When Cu3Rh4 (I4/mmm) is calculated with r2SCAN meta-GGA, the plasma frequency is 4.99 eV, the rms Fermi velocity is 3.41 ×10⁵ m/s, the resistivity times mean free path is 7.79 ×10⁻¹⁶ Ω m², the lowest plasma frequency is 4.45 eV, the highest plasma frequency is 5.23 eV and the resistivity times mean free path along best axis is 6.90 ×10⁻¹⁶ Ω m². We ran r2SCAN meta-GGA on CrIr3Y2 (R-3m) and found that its plasma frequency is 2.44 eV, its rms Fermi velocity is 2.55 ×10⁵ m/s, its resistivity times mean free path is 23.5 ×10⁻¹⁶ Ω m², its lowest plasma frequency is 2.36 eV, its highest plasma frequency is 2.58 eV and its resistivity times mean free path along best axis is 21.8 ×10⁻¹⁶ Ω m². We ran r2SCAN meta-GGA on NbTa4 (I4/m) and found that its plasma frequency is 7.66 eV, its rms Fermi velocity is 5.64 ×10⁵ m/s, its resistivity times mean free path is 4.92 ×10⁻¹⁶ Ω m², its lowest plasma frequency is 7.39 eV, its highest plasma frequency is 8.17 eV and its resistivity times mean free path along best axis is 4.21 ×10⁻¹⁶ Ω m². We ran r2SCAN meta-GGA on Fe2Pd3Pt3 (Pmmm) and found that its plasma frequency is 5.49 eV, its rms Fermi velocity is 5.25 ×10⁵ m/s, its resistivity times mean free path is 10.9 ×10⁻¹⁶ Ω m², its lowest plasma frequency is 5.29 eV, its highest plasma frequency is 5.61 eV and its resistivity times mean free path along best axis is 10.5 ×10⁻¹⁶ Ω m². When Sb3Si3Y10 (P-62m) is calculated with r2SCAN meta-GGA, the plasma frequency is 2.26 eV, the rms Fermi velocity is 2.93 ×10⁵ m/s, the resistivity times mean free path is 29.6 ×10⁻¹⁶ Ω m², the lowest plasma frequency is 2.19 eV, the highest plasma frequency is 2.41 eV and the resistivity times mean free path along best axis is 27.0 ×10⁻¹⁶ Ω m². When Zr2CN (C2/c) is calculated with r2SCAN meta-GGA, the plasma frequency is 5.74 eV, the rms Fermi velocity is 8.30 ×10⁵ m/s, the resistivity times mean free path is 12.8 ×10⁻¹⁶ Ω m², the lowest plasma frequency is 5.34 eV, the highest plasma frequency is 5.98 eV and the resistivity times mean free path along best axis is 12.2 ×10⁻¹⁶ Ω m². We ran r2SCAN meta-GGA on Nb2WRh9 (P4/mmm) and found that its plasma frequency is 5.25 eV, its rms Fermi velocity is 5.45 ×10⁵ m/s, its resistivity times mean free path is 10.3 ×10⁻¹⁶ Ω m², its lowest plasma frequency is 5.00 eV, its highest plasma frequency is 5.37 eV and its resistivity times mean free path along best axis is 9.82 ×10⁻¹⁶ Ω m². When ErFe2Si2 (I4/mmm) is calculated with r2SCAN meta-GGA, the plasma frequency is 4.01 eV, the rms Fermi velocity is 5.82 ×10⁵ m/s, the resistivity times mean free path is 20.6 ×10⁻¹⁶ Ω m², the lowest plasma frequency is 3.46 eV, the highest plasma frequency is 4.93 eV and the resistivity times mean free path along best axis is 15.1 ×10⁻¹⁶ Ω m². When InSn (P4/mmm) is calculated with r2SCAN meta-GGA, the plasma frequency is 9.67 eV, the rms Fermi velocity is 14.0 ×10⁵ m/s, the resistivity times mean free path is 7.72 ×10⁻¹⁶ Ω m², the lowest plasma frequency is 8.99 eV, the highest plasma frequency is 9.99 eV and the resistivity times mean free path along best axis is 7.35 ×10⁻¹⁶ Ω m². We ran r2SCAN meta-GGA on Au2Cs5Po (I4/mcm) and found that its plasma frequency is 1.38 eV, its rms Fermi velocity is 2.34 ×10⁵ m/s, its resistivity times mean free path is 69.3 ×10⁻¹⁶ Ω m², its lowest plasma frequency is 1.33 eV, its highest plasma frequency is 1.41 eV and its resistivity times mean free path along best axis is 62.7 ×10⁻¹⁶ Ω m². When BaNi10P6 (Cmce) is calculated with r2SCAN meta-GGA, the plasma frequency is 1.80 eV, the rms Fermi velocity is 1.68 ×10⁵ m/s, the resistivity times mean free path is 28.6 ×10⁻¹⁶ Ω m², the lowest plasma frequency is 1.57 eV, the highest plasma frequency is 2.06 eV and the resistivity times mean free path along best axis is 23.8 ×10⁻¹⁶ Ω m². When Ta7Fe6B8 (P6/m) is calculated with r2SCAN meta-GGA, the plasma frequency is 1.51 eV, the rms Fermi velocity is 2.06 ×10⁵ m/s, the resistivity times mean free path is 49.6 ×10⁻¹⁶ Ω m², the lowest plasma frequency is 1.22 eV, the highest plasma frequency is 1.97 eV and the resistivity times mean free path along best axis is 33.4 ×10⁻¹⁶ Ω m². When MnRh6Ir (P4/mmm) is calculated with r2SCAN meta-GGA, the plasma frequency is 5.11 eV, the rms Fermi velocity is 3.83 ×10⁵ m/s, the resistivity times mean free path is 8.04 ×10⁻¹⁶ Ω m², the lowest plasma frequency is 4.98 eV, the highest plasma frequency is 5.17 eV and the resistivity times mean free path along best axis is 7.66 ×10⁻¹⁶ Ω m². We ran r2SCAN meta-GGA on As3Ca2MgRh4 (P-4m2) and found that its plasma frequency is 3.21 eV, its rms Fermi velocity is 3.40 ×10⁵ m/s, its resistivity times mean free path is 19.5 ×10⁻¹⁶ Ω m², its lowest plasma frequency is 3.06 eV, its highest plasma frequency is 3.28 eV and its resistivity times mean free path along best axis is 17.8 ×10⁻¹⁶ Ω m². When Ga3NiRu2Zr3 (P-62m) is calculated with r2SCAN meta-GGA, the plasma frequency is 3.34 eV, the rms Fermi velocity is 3.33 ×10⁵ m/s, the resistivity times mean free path is 16.0 ×10⁻¹⁶ Ω m², the lowest plasma frequency is 2.21 eV, the highest plasma frequency is 4.87 eV and the resistivity times mean free path along best axis is 7.65 ×10⁻¹⁶ Ω m². We ran r2SCAN meta-GGA on Ge4La2PtRh3 (P-4m2) and found that its plasma frequency is 3.80 eV, its rms Fermi velocity is 4.51 ×10⁵ m/s, its resistivity times mean free path is 16.1 ×10⁻¹⁶ Ω m², its lowest plasma frequency is 1.84 eV, its highest plasma frequency is 4.47 eV and its resistivity times mean free path along best axis is 11.7 ×10⁻¹⁶ Ω m². When La2NiZn (P2_1/m) is calculated with r2SCAN meta-GGA, the plasma frequency is 2.48 eV, the rms Fermi velocity is 2.94 ×10⁵ m/s, the resistivity times mean free path is 26.6 ×10⁻¹⁶ Ω m², the lowest plasma frequency is 2.00 eV, the highest plasma frequency is 2.77 eV and the resistivity times mean free path along best axis is 22.1 ×10⁻¹⁶ Ω m². When La2FeCoGe2C (Cm) is calculated with r2SCAN meta-GGA, the plasma frequency is 1.54 eV, the rms Fermi velocity is 2.33 ×10⁵ m/s, the resistivity times mean free path is 51.6 ×10⁻¹⁶ Ω m², the lowest plasma frequency is 1.23 eV, the highest plasma frequency is 1.83 eV and the resistivity times mean free path along best axis is 39.3 ×10⁻¹⁶ Ω m². When La2YAs3 (I4/mmm) is calculated with r2SCAN+rVV10, the plasma frequency is 0.74 eV, the rms Fermi velocity is 3.59 ×10⁵ m/s, the resistivity times mean free path is 348 ×10⁻¹⁶ Ω m², the lowest plasma frequency is 0.73 eV, the highest plasma frequency is 0.75 eV and the resistivity times mean free path along best axis is 334 ×10⁻¹⁶ Ω m². We ran r2SCAN meta-GGA on Pd2Cu3Au (P4/mmm) and found that its plasma frequency is 5.93 eV, its rms Fermi velocity is 8.71 ×10⁵ m/s and its resistivity times mean free path is 12.9 ×10⁻¹⁶ Ω m². When FeGe2Tb (P2_1/m) is calculated with r2SCAN meta-GGA, the plasma frequency is 2.85 eV, the rms Fermi velocity is 3.43 ×10⁵ m/s, the resistivity times mean free path is 22.0 ×10⁻¹⁶ Ω m², the lowest plasma frequency is 1.82 eV, the highest plasma frequency is 3.84 eV and the resistivity times mean free path along best axis is 12.2 ×10⁻¹⁶ Ω m². We ran r2SCAN meta-GGA on Rb3Cu8S6 (C2/m) and found that its plasma frequency is 1.45 eV, its rms Fermi velocity is 2.09 ×10⁵ m/s, its resistivity times mean free path is 51.6 ×10⁻¹⁶ Ω m², its lowest plasma frequency is 0.45 eV, its highest plasma frequency is 2.08 eV and its resistivity times mean free path along best axis is 26.5 ×10⁻¹⁶ Ω m². We ran r2SCAN+rVV10 on RhTa2Te6 (C2/m) and found that its plasma frequency is 2.83 eV, its rms Fermi velocity is 4.36 ×10⁵ m/s, its resistivity times mean free path is 27.7 ×10⁻¹⁶ Ω m², its lowest plasma frequency is 1.73 eV, its highest plasma frequency is 3.98 eV and its resistivity times mean free path along best axis is 14.4 ×10⁻¹⁶ Ω m². We ran r2SCAN meta-GGA on Mg4Pd5Sn4 (R3m) and found that its plasma frequency is 5.86 eV, its rms Fermi velocity is 8.07 ×10⁵ m/s, its resistivity times mean free path is 12.2 ×10⁻¹⁶ Ω m², its lowest plasma frequency is 5.04 eV, its highest plasma frequency is 6.23 eV and its resistivity times mean free path along best axis is 10.8 ×10⁻¹⁶ Ω m².